DFT results

| Compound | Space group | Functional | Volume per atom [A^3/atom] |
|---|---|---|---|
| Fe6BGe2 | P-62m | DFT-PBEsol | 11.0 |